Compound	Space group	Case	Functional	Remark	Result
cubic boron nitride (BN)	#216	Cr dopant on a B site (Cr$_\text{B}$), charge -1, spin 2, about Cs symmetry, nucleus: B with 4 N at 1.50 to 1.59 Å, 2.59 Å from the atom with the most spin	r2SCAN on HSE06 geometries	-	spin density integrated over the atom's Voronoi cell 0.014 electrons
cubic yttrium oxide	-	H–H defect pair (H$_\text{i}$–H$_\text{i}$), charge -1, spin 1/2, about C3 symmetry, nucleus: Y with 6 O at 2.25 to 2.34 Å, 4.44 Å from the atom with the most spin, mean of 3 alike	PBEsol on HSE06 geometries	this charge is never the stable one	spin density integrated over the atom's Voronoi cell 0.002 electrons
wurtzite aluminum nitride	#186	Tc dopant on an Al site (Tc$_\text{Al}$), charge -2, spin 2, about Cs symmetry, nucleus: Tc with 4 N at 2.13 to 2.28 Å, part of the defect and with the most spin	PBEsol on HSE06 geometries	-	spin density integrated over the atom's Voronoi cell 2.694 electrons
zircon-type hafnium silicate	-	Bi dopant on a Hf site (Bi$_\text{Hf}$), charge 0, spin 1/2, about D2d symmetry, nucleus: Hf with 8 O at 2.09 to 2.26 Å, 6.6 Å from the atom with the most spin, mean of 4 alike	DD-PBE0 on HSE06 geometries	-	spin density integrated over the atom's Voronoi cell 0.001 electrons
zinc-blende SiGe	-	vanadium interstitial, an ordered alloy, charge +2, spin 3/2, about Td symmetry, nucleus: Ge with 4 Si at 2.40 to 2.46 Å and 1 V at 2.82 Å, 2.82 Å from the atom with the most spin, mean of 6 alike	DD-PBE0 on HSE06 geometries	-	spin density integrated over the atom's Voronoi cell 0.062 electrons
polar orthorhombic hafnium oxide	#29	Al–vacancy defect pair (Al$_\text{Hf}$–V$_\text{O}$), charge 0, spin 1/2, on the O site with 4 Hf at a mean 2.18 Å, about C1 symmetry, nucleus: Hf with 6 O at 2.03 to 2.25 Å, 3.42 Å from the atom with the most spin	PBEsol on HSE06 geometries	the electron may be partly the host's own	spin density integrated over the atom's Voronoi cell 0.143 electrons
rutile tin dioxide	#136	Ag dopant on a Sn site (Ag$_\text{Sn}$), charge -1, spin 1, about D2h symmetry, nucleus: Sn with 6 O at 2.02 to 2.08 Å, 3.71 Å from the atom with the most spin, mean of 4 alike	r2SCAN on HSE06 geometries	-	spin density integrated over the atom's Voronoi cell 0.001 electrons
diamond cubic silicon	#227	Ca interstitial (Ca$_\text{i}$), charge 0, spin 1, about C3v symmetry, nucleus: Si with 4 Si at 2.34 to 2.49 Å and 1 Ca at 2.82 Å, 2.82 Å from the atom with the most spin, mean of 3 alike	HSE06 hybrid DFT	probably depends on the cell's size	spin density integrated over the atom's Voronoi cell 0.051 electrons; spin-up minus spin-down p occupation in the atom's PAW sphere 0.007 electrons; atomic d spin population ρ$_d$ (PAW sphere) 0.003 electrons
4H-silicon carbide	-	Ga–O defect pair (Ga$_\text{Si}$–O$_\text{C}$), 4H polytype, charge 0, spin 1/2, on the hexagonal site of Si and the quasi-cubic site of C, about C1 symmetry, nucleus: Si with 3 C at 1.85 Å, with the most spin	PBEsol on HSE06 geometries	-	spin density integrated over the atom's Voronoi cell 0.292 electrons
cubic carbon (C)	#227	Mg–vacancy defect pair (Mg$_\text{C}$–V$_\text{C}$), charge -3, spin 1/2, about Ci symmetry, nucleus: C with 4 C at 1.53 to 1.55 Å, 4.45 Å from the atom with the most spin, mean of 2 alike	r2SCAN on HSE06 geometries	-	spin density integrated over the atom's Voronoi cell 0.010 electrons
zinc-blende gallium arsenide	#216	As–O defect pair (As$_\text{Ga}$–O$_\text{As}$), charge 0, spin 1/2, about C3v symmetry, nucleus: As with 4 Ga at 2.45 to 2.48 Å, 8.31 Å from the atom with the most spin, mean of 6 alike	HSE06 hybrid DFT	this charge is never the stable one; the cell is far too small for this state	spin density integrated over the atom's Voronoi cell 0.009 electrons; l = 0 projected spin population in the atom's PAW sphere 0.003 electrons; spin-up minus spin-down p occupation in the atom's PAW sphere 0.002 electrons
monoclinic zirconia	#14	N–N defect pair (N$_\text{O}$–N$_\text{O}$), charge +2, spin 1, on the O site with 3 Zr at a mean 2.09 Å and the O site with 3 Zr at a mean 2.09 Å, about C1 symmetry, nucleus: Zr with 5 O at 2.03 to 2.17 Å and 2 N at 2.23 to 2.38 Å, 2.23 Å from the atom with the most spin	HSE06 hybrid DFT	the ground state is unsure	spin density integrated over the atom's Voronoi cell 0.096 electrons; l = 0 projected spin population in the atom's PAW sphere 0.005 electrons; spin-up minus spin-down p occupation in the atom's PAW sphere 0.003 electrons; atomic d spin population ρ$_d$ (PAW sphere) 0.060 electrons; f component of the site's PAW-sphere spin magnetisation 0.002 electrons
HZO (HfZrO$_4$)	#7	C–W defect pair (C$_\text{O}$–W$_\text{Hf}$), polar orthorhombic phase, Hf and Zr in alternate (001) planes, charge +1, spin 1/2, on the O site with 2 Hf and 1 Zr at a mean 2.11 Å, about C1 symmetry, nucleus: C with 1 W at 1.85 Å, 1 Hf at 2.36 Å and 1 Zr at 2.36 Å, part of the defect and with the most spin	r2SCAN on HSE06 geometries	this charge is never the stable one	spin density integrated over the atom's Voronoi cell 0.531 electrons
Si2N2O	Cmc21	Cr on Si's site, charge +1, spin 1/2, about C1 symmetry, nucleus: Cr with 1 O at 1.70 Å and 3 N at 1.75 to 1.77 Å, part of the defect and with the most spin	HSE06 hybrid DFT	-	spin density integrated over the atom's Voronoi cell 1.124 electrons; l = 0 projected spin population in the atom's PAW sphere 0.011 electrons; spin-up minus spin-down p occupation in the atom's PAW sphere 0.009 electrons; atomic d spin population ρ$_d$ (PAW sphere) 1.111 electrons
rutile germanium dioxide	#136	Cr dopant on a Ge site (Cr$_\text{Ge}$), charge +1, spin 1/2, about D2h symmetry, nucleus: Ge with 6 O at 1.87 to 1.96 Å, 3.46 Å from the atom with the most spin, mean of 4 alike	DD-PBE0 on HSE06 geometries	-	spin density integrated over the atom's Voronoi cell 0.003 electrons
3C-gallium phosphide	-	N–Si defect pair (N$_\text{P}$–Si$_\text{Ga}$), charge 0, spin 1/2, about Cs symmetry, nucleus: Ga with 4 P at 2.35 to 2.42 Å, 4.08 Å from the atom with the most spin	r2SCAN on HSE06 geometries	probably depends on the cell's size	spin density integrated over the atom's Voronoi cell 0.013 electrons